Simulation summary

Task: estimate the the RPA on the bulk modulus (on r²SCAN's orbitals) result for Zr3GaO (Cmcm).
Answer: B0 (RPA) 155.1 GPa